First-principles data

clean (-111) face of ZrO2 in the monoclinic phase, surface Zr atom (bonded to 6 O, and to I of the adsorbate; 1.3 Å below the adsorbate-free surface's top heavy atom; one of 3 alike) beside reacted SiH2I2 (split into H2ISi (on O and Zr) and I (on Zr)), surface coverage 0.75 nm⁻² by r2SCAN ΔSCF on r2SCAN+rVV10 geometries (remark: its lab check passed, but had no case like this; other products may be lower; less sure for a transition metal in a compound) → core-level Zr 3d5/2 binding-energy shift (relative to the substrate's own line) -0.04 eV, initial-state part of the Zr 3d5/2 shift (relative to the substrate's own line) 0.06 eV, final-state (screening) part of the Zr 3d5/2 shift (relative to the substrate's own line) -0.10 eV